Crystal	Symmetry	System	Method	Lattice constant a [Å]	Lattice constant c [Å]	Mean distance from the doped site to its 7 nearest neighbours [Å]	Change in volume per atom [%]
YAuSn	P63mc	Cd substituting for Au, 16.7% Cd	r2SCAN meta-GGA	4.712	7.426	3.000	1.038